Q: What does LAK give for MoTe<sub>2</sub> [P-6m2]?
A: The average electron effective mass is 0.54 m₀.

Q: What does HSE06 give for Re substituting for Si in FeSi2 [P4/mmm] (1 in 16)?
A: The electronic density of states near the Fermi level (within about 0.4 eV) is 0.215 states/eV per atom.

Task: estimate the r2SCAN result for Si-site Rh in Ba<sub>3</sub>O<sub>5</sub>Si [I4/mcm] (substitution level 1/4).
Answer: energy of substitution 9.29 eV

Q: What does HISS give for Ca<sub>2</sub>Si<sub>2</sub>SrZn<sub>2</sub> [R-3m]?
A: The electronic density of states near the Fermi level (within about 0.4 eV) is 0.270 states/eV per atom.

Task: estimate the r2SCAN result for Ag<sub>2</sub>AsPRb<sub>4</sub> [Amm2].
Answer: calculated electronic band gap 1.45 eV

Q: What does MVS give for a slab cut parallel to the (100) plane of Co<sub>4</sub>Ga<sub>3</sub>V (slab thickness ca. 8 Å, Miller indices {110} in the underlying cubic lattice, Ir substitution at the outermost Co positions)?
A: The work function Φ is 4.72 eV.

Q: What does r2SCAN+SOC give for the InLa<sub>2</sub>Zn<sub>2</sub> (100) surface [P4/mbm] (film 14.4 angstroms in thickness)?
A: The work function Φ is 2.74 eV.

Task: estimate the HSE06 result for neutral antisite Si on the Sn sublattice (next to 1 Ge, 2 Si and 1 Sn) in Ge<sub>5</sub>SiSn<sub>2</sub> [Cm] (32-atom supercell, referenced to the pure elements) (remark: doubtful: it includes the strain energy of another functional's geometry).
Answer: formation enthalpy -0.13 eV

Task: estimate the revTPSS result for the (001) surface of pyrite-type GeN2 [Pa-3] (9.4 Å film).
Answer: electron affinity χ 3.53 eV

Q: What does r2SCAN give for neutral antisite Hf on the Sn sublattice in HfS<sub>8</sub>Sn<sub>2</sub>Zr [C2/m] (24-site supercell)?
A: The average outward breathing displacement of the defect's nearest neighbours is -0.023 angstrom and the greatest distance moved by any host atom is 0.075 angstrom.

Task: estimate the HSE12 result for the (110) surface of BaZnO2 [Pna21] (9.6 Å film).
Answer: electron affinity χ 0.88 eV

Q: What does PBEsol give for neutral antisite Ge on the Bi sublattice in Bi<sub>2</sub>GeSe<sub>4</sub> [R-3m] (biaxial ε<sub>∥</sub> = +0.8%, (0001) plane in the ordered lattice's basis, cell size 28 atoms, μ<sub>i</sub> at pure-element values)?
A: The formation enthalpy is -0.20 eV.

Task: estimate the SG4 result for the Ni<sub>6</sub>S<sub>2</sub>Si (100) surface [I4mm] (film 5.2 angstroms in thickness).
Answer: work function Φ 4.72 eV

Q: What does r2SCAN give for the Co<sub>4</sub>Ga<sub>3</sub>Zn (11-20) surface [R-3m] (film 4.0 angstroms in thickness)?
A: The spin polarization ratio near the Fermi energy is -29.54 % and the largest single-site spin moment (m<sub>max</sub>) is 1.776 Bohr magnetons.

Q: What does PBEsol give for the Bi<sub>2</sub>NiO<sub>6</sub> (001) surface [P4<sub>2</sub>/mnm] (film 4.9 angstroms in thickness)?
A: The net spin moment is 0.22 μB/atom.

Q: What does SevenNet-0 (machine-learned potential) give for Ag4Ga4Se3S5 [P1]?
A: The Voigt–Reuss–Hill shear modulus is 15.79 GPa, the Hill-averaged Young's modulus is 42.93 GPa, the highest Γ-point phonon frequency of the simulation cell is 302.9 cm-1, the ΔE<sub>mix</sub> vs. Pna21 AgGaS<sub>2</sub> and Pna21 AgGaSe<sub>2</sub> is 4.222 meV/atom, the polycrystalline Poisson's ratio ν (Hill average) is 0.359 and the longitudinal wave velocity of the polycrystalline aggregate is 3.836 km/s.

Q: What does HSE06 give for the Ga<sub>2</sub>HfZn<sub>2</sub> (001) surface [Cmcm] (film 7.7 angstroms in thickness)?
A: The calculated electronic band gap is 0.00 eV.

Task: estimate the TPSS result for a two-dimensional structure of BrFSn [P2<sub>1</sub>/m] (thickness of 3 layers) (remark: doubtful: the cells may differ in a second way, such as a distortion that only some of them made, so their differences needn't come from the stated change).
Answer: ionization potential (IP) 5.54 eV

Q: What does LDA give for O-site H (4-fold site) in bridgmanite (MgO<sub>3</sub>Si) [Pnma] (substitution level 1/24) (remark: doubtful: it includes the strain energy of another functional's geometry)?
A: The energy of substitution is 7.50 eV.

Task: estimate the HSE06+D3(BJ) result for Ga<sub>3</sub>In<sub>9</sub>SbSe<sub>11</sub> [P3] (distant pair).
Answer: calculated occupied-unoccupied gap 0.000 eV

Q: What does r2SCAN give for Au substituting for Ir in Mg2Ir2Si [C2/m] (1 in 12)?
A: The a is 8.611 angstrom, the unit-cell parameter b is 8.636 angstrom, the c-axis lattice parameter is 4.387 angstrom, the mean dopant–neighbour distance over the 9 closest atoms is 2.794 angstrom and the relative change in mean atomic volume is 0.490 %.

Q: What does MACE-MPA-0 (machine-learned potential) give for Ba<sub>3</sub>Bi<sub>2</sub>Li<sub>3</sub>Sb [P-62m]?
A: The mean atomic volume is 33.4 Å³ per atom.

Task: estimate the LDA result for Pb-site Bi (site 1 of 4) in Pb<sub>7</sub>Se<sub>5</sub>Te<sub>2</sub> [C2/m] (substitution level 1/21) (remark: doubtful: it includes the strain energy of another functional's geometry).
Answer: energy of substitution 0.94 eV

Q: What does HSEsol give for the CdO<sub>2</sub>Zn (010) surface [Pna2<sub>1</sub>] (film 13.7 angstroms in thickness) (remark: doubtful: it includes the strain energy of another functional's geometry)?
A: The surface energy is 0.98 J m⁻².

Task: estimate the r2SCAN result for a neutral Ca-on-Mg antisite in Ca4Mg3 [R-3] (28-atom cell).
Answer: electronic density of states near the Fermi level (within about 0.4 eV) 0.860 states/eV per atom

Task: estimate the SevenNet-0 (machine-learned potential) result for the (11-20) surface of MgY2CoO6 [R-3] (5.4 Å film).
Answer: surface energy 0.76 J m⁻²

Q: What does LC-ωPBE give for a neutral Ba vacancy (6-fold site) in Ba3NiN2O [P4/mmm] (28-atom cell) (remark: doubtful: the k-mesh, or the interpolation on it, may be too coarse)?
A: The calculated maximum gap around the Fermi energy is 2.219 eV and the calculated occupied-unoccupied gap is 1.615 eV.

Q: What does PBEsol give for a slab cut parallel to the (110) plane of RhW (slab thickness ca. 8 Å, Miller indices {100} in the underlying cubic lattice, Ir substitution at the outermost Rh positions)?
A: The average nearest-neighbor distance is 2.644 angstrom, the distance between the outermost atomic planes is 5.646 angstrom and the first-neighbor distance from a substitutional site to the film's host atoms is 2.633 angstrom.

Q: What does LDA give for a two-dimensional structure of NiO<sub>8</sub>Pt<sub>3</sub> [R-3m] (1 ML) (remark: doubtful: it includes the strain energy of another functional's geometry)?
A: The E<sub>form</sub> is -0.79 eV atom⁻¹.

Q: What does HISS give for Si<sub>2</sub>Ta<sub>3</sub> [P4/mbm]?
A: The electronic density of states near the Fermi level (within about 0.4 eV) is 0.394 states/eV per atom.

Q: What does PBEsol give for a substitutional Ca atom in beta-Co (substitution level 1/27)?
A: The a is 3.511 angstrom, the mean dopant–neighbour distance over the 12 closest atoms is 2.591 angstrom and the relative change in mean atomic volume is 3.829 %.

Q: What does BEEF-vdW give for the GeNi<sub>5</sub> (110) surface [Cmme] (film 4.0 angstroms in thickness)?
A: The work function Φ is 5.09 eV.